bare zinc-blende ZnS(110), surface Zn atom (bonded to 3 S, and to Br of the adsorbate; 0.1 Å below the adsorbate-free surface's top heavy atom) beside reacted HBr (split into Br (on Zn) and H (on S)), coverage 0.82 per nm²
functional: r2SCAN ΔSCF on r2SCAN+rVV10 geometries
remark: its lab check passed, but had no case like this; its calibration, in a metal, may not carry over; other products may be lower
Zn 2p3/2 BE (vs. E_vac of the adsorbate-free surface, one-point calibration to experiment): 1026.85 eV

clean Al(111), surface Al atom (bonded to 6 Al, and to C of the adsorbate; 0.5 Å above the adsorbate-free surface's top heavy atom) beside the adsorbed product of the step Pt(MeCp)Me3 → Pt(MeCp)Me2* + Me*, coverage 0.91 per nm²
functional: r2SCAN on r2SCAN+rVV10 geometries
remark: the product may have lower forms
Al Bader charge (ground state): 1.00 e
Al Bader charge (core-hole state, incl. hole charge): -0.26 e

Al(C₂H₅)₂F···HF precursor complex on the gas-phase protolysis pathway to Al(C₂H₅)F₂ + C₂H₆, singlet
functional: ωB97X-D3(BJ)
distance between the H and C atoms that become bonded in the reaction: 3.42 Å
Mayer bond index of the H-C bond that the reaction creates: 0.00

bixbyite In₂O₃ in No. 206, gallium–molybdenum complex (GaIn–MoIn), charge +1, spin 1, on the In site with 6 O at a mean 2.18 Å and the In site with 6 O at a mean 2.19 Å, about C1 symmetry, nucleus: Ga with 6 O at 2.00 to 2.24 Å, part of the defect, 3.35 Å from the atom with the most spin
functional: HSE06
⁶⁹Ga quadrupolar coupling constant CQ: 18.4 MHz
EFG asymmetry parameter η: 0.34
Voronoi spin population of the atom: 0.009 electrons
Ns↑ − Ns↓ in the atom's PAW sphere: 0.006 electrons
net p-electron spin within the atom's projector augmented-wave sphere: 0.003 electrons

the reactant complex of the gas-phase oxidative addition Ru(tmm)(CO)2 + H2S → RuH(tmm)(SH)(CO)2, singlet; tmm: trimethylenemethane
functional: r2SCAN-D4//ωB97X-D3(BJ)
remark: not checked against measurements
enthalpy at 298 K with respect to the infinitely separated reactants: -108.8 kJ/mol

CH₃CHCHC* dissociating to CH₂CHCHC* + H* on Al/Cu-terminated η2-CuAl(001) (b < c < a)
functional: harmonic transition-state theory on r2SCAN+rVV10//rev-vdW-DF2
remark: the same calculation in rev-vdW-DF2 missed its lab check on barriers
lg(k_fwd/s⁻¹) at 200 °C: 1.7
lg(k_fwd/s⁻¹) at 300 °C: 3.7
lg(k_fwd/s⁻¹) at 400 °C: 5.0
common logarithm of the rate constant of the back reaction in s⁻¹ per site, at 300 °C and unit coverages: 3.9

polar orthorhombic (Pca21) HfO₂ with Sr on 6.25% of the cation sites and compensating vacancies on 3.12% of the O sites, (001) film at -2% biaxial strain, one quasi-random Hf30Sr2O62 cell, uniform polarization reversal with the polar and spacer layers swapping roles
functional: HSE06 on r2SCAN+rVV10 geometries
remark: not checked against measurements
polarization switching barrier: 77.2 meV per formula unit

gaseous Nb(OMe)2, name: dimethoxoniobium
functional: binary-encounter-Bethe (BEB) theory on G0W0 levels//ωB97X-D3(BJ)
remark: not checked against measurements
maximum total electron-impact ionization cross section: 16.3 Å²
E(σ_max) for electron-impact ionization: 74 eV

hydroxyl-covered monoclinic HfO₂(001) with 7.6 bridged OH groups per nm², band of the bend of OH bonded to two Hf (mixed with the symmetric Hf-O stretch of O bonded to two Hf; the 5th highest in wavenumber of 5 such; one mode per cell) at the reacting site after the step O-H* + (O)2HfCl2* → (O)3HfCl* + HCl (earlier: HfCl4 binds at O-H and loses Cl as HCl, then the grafted group loses Cl as HCl to another O-H; one surface proton had also moved), 1.1 nm² cell
functional: r2SCAN+rVV10
remark: such values missed their lab check in r2SCAN+rVV10; the product may have lower forms; less sure, as it couples to atoms that were held
harmonic frequency: 592 1/cm

(111) surface of CaF₂, reaction Ca* + PMe3(g) → Ca(PMe3)* at a top Ca atom (originally bonded to 7 F), 1.52 nm² cell
functional: r2SCAN+rVV10
remark: not checked against measurements
reaction energy ΔE for taking up the ligand: -0.60 eV

diamond cubic Si in Fd-3m, Au on Si's site next to interstitial vanadium (V, which isn't a vacancy), charge -1, spin 3/2, about C3v symmetry, nucleus: Au with 4 Si at 2.31 to 2.46 Å and 1 V at 2.61 Å, part of the defect, 2.61 Å from the atom with the most spin
functional: DD-PBE0 on HSE06 geometries
remark: sensitive to the k-mesh
Voronoi spin population of the atom: -0.034 electrons

TMS-silylated amorphous SiO₂ with 2.1 O-SiMe3 and 2.1 OH per nm², C atom (in C5H9N2, which has no bond to the surface; bonded to 3 H and N; C-N 1.45 Å) of reacted 1,3-dimethylimidazol-2-ylidene (turned into C5H9N2 (with H from the slab, with no bond to the surface)), coverage 0.69 per nm²
functional: r2SCAN on r2SCAN+rVV10 geometries
remark: one small patch, and a learned potential made the glass; the surface is metastable, as it has a lower form; other products may be lower
C Bader charge (ground state): 0.35 e
C Bader charge (core-hole state, incl. hole charge): -0.75 e
Bader electron gain ΔN of the adsorbate in response to core ionization (overestimates the transferred charge): 0.08

polar orthorhombic (Pca21) Hf₀.₅Zr₀.₅O₂ with Tm on 6.25% of the cation sites and compensating vacancies on 1.56% of the O sites, stress-free, one quasi-random Hf15Zr15Tm2O63 cell, uniform polarization reversal with the polar and spacer layers swapping roles
functional: HSE06 on r2SCAN+rVV10 geometries
remark: not checked against measurements; the band's highest image may be no saddle
polarization switching barrier: 47.2 meV per formula unit

amorphous Ga2O3, one triplet O2 molecule, at one cell's lowest site, centred 0.79 Å from the nearest atom of the undisturbed glass, closest contact O to O 2.45 Å
functional: PBE0-D3(BJ) on r2SCAN+rVV10 geometries
remark: not checked against measurements; a learned potential made the glass; bonds of the glass change; the search can miss sites where the gas takes an electron or reacts
energy of solution from the gas phase (negative if energetically favourable): 0.90 eV

clean Ag(111), ordered monolayer of the phosphonic acid C6H6F9O3P (R-PO(OH)2 → RPO3H* + ½ H2, R = 1H,1H,2H,2H-perfluorohexyl), 3.47 molecules per nm², 1 per cell
functional: rev-vdW-DF2
remark: this kind of calculation missed its lab check; such tilts were far too large
polar angle of the tail axis measured from the substrate normal: 38 deg

amorphous In-Ga-Zn oxide (In:Ga:Zn = 1:2:1), Ga atom (bonded to 4 O at 1.80 to 1.94 Å), defect-free, quenched sample 8
functional: r2SCAN
remark: such values missed their lab check; a learned potential made the glass
⁷¹Ga quadrupolar coupling constant C_Q: 16.9 MHz
EFG asymmetry parameter η: 0.06

Ge(001)-2x1:H, reaction SiH2Cl2(g) + H* → SiHCl2* + H2(g) (exchange with a surface group; the two bonds swap partners) at a surface Sn atom next to Ge, 2.56 nm² cell
functional: ωB97M-V//r2SCAN+rVV10
remark: not checked against measurements
energy of adsorption before reaction, with negative values for bound states: -0.34 eV
energy change on going from the separated reactants to the separated products: -0.40 eV
energy of the adsorbed products relative to the separated reactants, before desorption: -0.48 eV
E_des of the gaseous product: 0.09 eV

gas-phase reaction Hf(MeCp)2(CH3)2 + Si(OH)(NH2)3 → Hf(OSi(NH2)3)(MeCp)2(CH3) + CH4, second reactant: a molecular model of a silanol on nitride; surface modeled: silicon nitride
functional: transition-state theory with Eckart tunneling on r2SCAN-D4//ωB97X-D3(BJ)
remark: not checked against measurements
log10 of the high-pressure-limit rate constant (cm³ molecule⁻¹ s⁻¹) at 100 °C: -18.2
log10 of the high-pressure-limit rate constant (cm³ molecule⁻¹ s⁻¹) at 200 °C: -18.1
log10 of the high-pressure-limit rate constant (cm³ molecule⁻¹ s⁻¹) at 300 °C: -18.1
log10 of the high-pressure-limit rate constant (cm³ molecule⁻¹ s⁻¹) at 400 °C: -18.0

rhombohedral YOF, rhenium substituting for yttrium (ReY)
functional: r2SCAN with HSE06 band edges
ZPL (h⁺ capture at q = +1): 3.67 eV
reorganisation energy λ for hole capture by a centre of charge +1: 1.65 eV
⟨ħω⟩ (h⁺ capture, initial q = +1): 63 meV
lower-bound Huang-Rhys factor for capture of a hole by the defect with charge +1: 25.9
classical energy barrier for hole capture by multiphonon emission at charge +1: 0.63 eV
emission FWHM at 300 K for hole capture in charge state +1: 0.83 eV

reaction Al(EtCp)Cl* → Al(EtCp)* + Cl* on Al/Ru-terminated RuAl(110)
functional: RPBE//rev-vdW-DF2
remark: this method puts whole depositions too far uphill; an adsorbate's ring lies on the surface, and has nearly left its metal
reaction energy at infinite separation of the adsorbed species: -0.15 eV

hydroxylated anatase TiO2(001), with 4.7 terminal OH per nm², reaction OH* + MeSO3H → O3SMe* + H2O (surface group's replacement), 1.28 nm² cell
functional: rev-vdW-DF2//r2SCAN+rVV10
remark: not checked against measurements; a higher saddle may lie on the way; the saddle covers only a later part of the step
activation energy from the start of the reaction path: 0.20 eV
relative energy of the transition state (zero = separated reactants): -0.95 eV
ΔE‡_overall, largest rise from any state to a subsequent one, desorption step included: 0.78 eV

wurtzite-type GaN substituted with calcium on 18.8% of the cation sites and compensating nitrogen vacancies on 6.25% of the nitrogen sites, stress-free, one quasi-random Ga39Ca9N45 cell, single domain
functional: HSE06
remark: the same calculation in r2SCAN+rVV10 missed its lab check
piezoelectric strain coefficient d33: 6.4 pm/V
piezoelectric strain coefficient d31: -2.8 pm/V
piezoelectric strain coefficient d15: -5.0 pm/V
substrate-clamped piezoelectric response d33,f along c: 4.51 pm/V

(Zn, F) co-doped rutile TiO₂ with 1 Zn replacing Ti and 2 F replacing O in 16 formula units, lowest arrangement found, stress-free, space group C2/m, the ideal rutile cell's axes a ≤ b, single domain at 0 K and fixed strain
functional: r2SCAN+rVV10 with PBEsol's Born charges and ε∞
remark: this method missed its lab check; functionals disagree on whether it's polar; undoped rutile TiO2 comes out much too soft
effective dielectric constant along the c axis over a ±1 MV/cm field range: 232
induced polarization ΔPc (E ∥ c, 1 MV/cm): 20.45 μC/cm²
energy-storage density W at E = 1 MV/cm (E ∥ c): 7.85 J/cm³

A-type La₂O₃, chromium substituting for lanthanum (CrLa), net spin 1 μB at charge +2 and 2 μB at charge +1
functional: DD-r2SCAN + one-dimensional multiphonon theory with HSE06 coupling
remark: the host also self-traps holes; from an extrapolated curve; such values missed their lab check badly, and real capture can be far faster
hole capture cross-section σp at 300 K via direct multiphonon emission, defect charge q = +1 before capture: 2.2e-17 cm²

gaseous CoCp(CO)(SMe2), name: carbonyl(cyclopentadienyl)(dimethyl sulfide)cobalt
functional: binary-encounter-Bethe (BEB) theory on Hartree-Fock orbitals with an ωB97M-V threshold
remark: not checked against measurements; its ionization threshold is unsure; a ground state's spin is unsure
maximum total electron-impact ionization cross section: 25.2 Å²
E(σ_max) for electron-impact ionization: 83 eV

the reaction Co(tmeda)Cl2* → Co(CH3N(CH3)CH2CHN(CH3)CH3)Cl2* + H* on Si-terminated CoSi2(111) precovered with 8.1 Cl per nm², 1.49 nm² cell, tmeda: tetramethylethylenediamine
functional: r2SCAN+rVV10//rev-vdW-DF2
remark: the same calculation in rev-vdW-DF2 missed its lab check on clean surfaces' barriers; the barrier may be far too high, as the path may not begin at the reactant's lowest pose; the surface itself rearranges; the clean surface was searched harder than the layer; it binds differently on the clean surface; the clean surface's value is doubtful
transition-state destabilization relative to the clean surface, both energies referenced to the gas (positive = less stable): 2.37 eV

clean Mo(110), band of the umbrella of CH3 bonded to N (one mode per cell) at the reacting site after the step NMe2* → MeN=CH2* + H* (earlier: NMe2 is adsorbed alone), 1.1 nm² cell
functional: r2SCAN+rVV10
remark: such values missed their lab check in r2SCAN+rVV10; the product may have lower forms
harmonic frequency: 1417 1/cm

AlAs, lanthanum substituting for aluminum (LaAl), neutral
functional: r2SCAN + T-matrix
remark: not checked against measurements
lowest-lying phonon scattering resonance frequency, phase-shift derived, sharp or broad: 1.0 THz

near-interface arsenic vacancy at the Al₂O₃/In₀.₅Ga₀.₅As(001) interface with cation termination, 7.9 Å into the In0.5Ga0.5As from interface 1, the upper cation-terminated (001) face of In0.5Ga0.5As against Al2O3, at a site bonded to 2 Ga + 2 In
functional: HSE06
remark: one site in one model; the defect moves or rebonds away from this site
spin-only total magnetic moment of the supercell, charge state -3: 0.00 μB
d_min(Ga-In) across the vacancy, q = -3: 2.65 Å

a 5-atom Sn cluster on bare β-Si3N4(0001), unreacted with the surface
functional: r2SCAN+rVV10
remark: this method missed its lab check; the surface is metastable, as it has a lower form
energy change on going from the flat-lying to the heaped or upright form: 1.36 eV

rhombohedral ZnInGaO₄ in No. 160, tungsten substituting for indium (WIn), ordered model, charge +2, 1 unpaired electron, no free-carrier scattering, averaged over directions
functional: PBEsol (partly with r2SCAN force constants) + T-matrix and Boltzmann transport
remark: the same calculation in r2SCAN missed its lab check on dopants that give free carriers; the defect's scattering is probably a little low; leaves out scattering by the defect's spin or reorientation; the change in the bonds probably reaches beyond the atoms calculated; the real, disordered material conducts heat much less well; sensitive to a small gap between the defect's levels
defect density threshold for 10% suppression of κph at T = 300 K: 2.2e+19 cm⁻³
defect density threshold for 50% suppression of κph at T = 300 K: 4.7e+20 cm⁻³

4H-SiC in No. 186, phosphorus–phosphorus complex (PC–PSi), 4H polytype, charge 0, Cs symmetry, local vibrational mode: the 2nd highest of 3, mostly of atoms other than the defect's P, in a phonon gap
functional: HSE06 at r2SCAN's lattice
remark: its lab check passed, but had no case like this
harmonic vibrational frequency: 722 1/cm